First-principles data

[r²SCAN] crystalline Al₃Ti gate on amorphous HfSiO₄ (remark: a learned potential made the glass; this method failed its lab check): effective work function = 4.157 eV
[r²SCAN] crystalline Ir₃Zr gate on amorphous ZrO₂, interfacial oxygen 7 nm⁻² (remark: a learned potential made the glass; this method failed its lab check): effective work function = 4.742 eV
[r²SCAN] V₃In gate on amorphous ZrO₂ (remark: a learned potential made the glass; this method failed a lab check: effective work function on HfO₂): effective work function = 4.001 eV
[r²SCAN] Y3Ba on amorphous ZrO2 (remark: a learned potential made the glass; this method failed a lab check: effective work function on HfO₂): effective work function = 3.540 eV
[r²SCAN] crystalline Ta₃WN₄ gate on amorphous Al₂O₃, interfacial oxygen 2 nm⁻² (remark: a learned potential made the glass; this method failed its lab check): effective work function = 5.607 eV
[r²SCAN] largely disordered CaPt gate on amorphous ZrO₂, interfacial oxygen 2 nm⁻² (remark: a learned potential made the glass; this method failed its lab check): effective work function = 3.521 eV
[r²SCAN] crystalline Ir₃Al gate on amorphous HfSiO₄, interfacial oxygen 4.5 nm⁻² (remark: a learned potential made the glass; this method failed its lab check): effective work function = 5.296 eV
[r²SCAN] crystalline NbPt gate on amorphous ZrO₂ (remark: a learned potential made the glass; this method failed its lab check): effective work function = 4.037 eV
[r²SCAN] crystalline AlTi on amorphous Al2O3 with 2 O/nm² between them (remark: a learned potential made the glass; this method failed its lab check): effective work function = 3.639 eV
[r²SCAN] crystalline NbTiN₂ gate on amorphous HfO₂, interfacial oxygen 4.5 nm⁻² (remark: a learned potential made the glass; this method failed its lab check): effective work function = 4.852 eV
[r²SCAN] largely disordered AlLu gate on amorphous Al₂O₃, interfacial oxygen 4.5 nm⁻² (remark: a learned potential made the glass; this method failed its lab check): effective work function = 3.067 eV
[r²SCAN] crystalline TiZrC₂ gate on amorphous HfO₂, interfacial oxygen 4.5 nm⁻² (remark: a learned potential made the glass; this method failed its lab check): effective work function = 3.381 eV
[r²SCAN] Mo3V on amorphous HfO2 (remark: a learned potential made the glass; this method failed a lab check: effective work function on HfO₂): effective work function = 3.818 eV
[r²SCAN] CdLu gate on amorphous ZrO₂ (remark: a learned potential made the glass; this method failed a lab check: effective work function on HfO₂): effective work function = 3.570 eV
[r²SCAN] Ba₃Sr gate on amorphous ZrO₂ (remark: a learned potential made the glass; this method failed a lab check: effective work function on HfO₂): effective work function = 3.568 eV
[r²SCAN] crystalline Pd on amorphous HfO2 with 2 O/nm² between them (remark: a learned potential made the glass; this method failed its lab check): effective work function = 5.702 eV
[r²SCAN] Al₃Y gate on amorphous HfO₂ (remark: a learned potential made the glass; this method failed a lab check: effective work function on HfO₂): effective work function = 3.404 eV
[r²SCAN] Ga₃Ni gate on amorphous SiO₂ (remark: a learned potential made the glass): effective work function = 4.237 eV, vacuum WF of the gate electrode with the dielectric removed = 4.302 eV, W_sep (unrelaxed) = 0.098 J/m^2
[r²SCAN] largely disordered CrZr gate on amorphous ZrO₂, interfacial oxygen 7 nm⁻² (remark: a learned potential made the glass; this method failed its lab check): effective work function = 3.426 eV
[r²SCAN] Ru₃Sr gate on amorphous Al₂O₃ (remark: a learned potential made the glass; this method failed a lab check: effective work function on HfO₂): effective work function = 3.308 eV
[r²SCAN] crystalline HfNb gate on amorphous Al₂O₃ (remark: a learned potential made the glass; this method failed its lab check): effective work function = 3.641 eV
[r²SCAN] crystalline TaZrC₂ gate on amorphous HfO₂, interfacial oxygen 4.5 nm⁻² (remark: a learned potential made the glass; this method failed its lab check): effective work function = 3.598 eV
[r²SCAN] In3Co on amorphous ZrO2 (remark: a learned potential made the glass; this method failed a lab check: effective work function on HfO₂): effective work function = 3.983 eV
[r²SCAN] crystalline Ir₃Pt gate on amorphous Al₂O₃, interfacial oxygen 4.5 nm⁻² (remark: a learned potential made the glass; this method failed its lab check): effective work function = 6.294 eV